Calculations on rhombohedral rubidium niobate in No. 160 with r²SCAN yield a lowest optical-branch frequency at the BZ center (negative for an imaginary mode) of 164.5 cm^-1, a ⟨ε_∞⟩ of 4.678, an orientationally averaged refractive index in the long-wavelength limit of 2.163 and a birefringence Δn (n_e − n_o) of -0.135.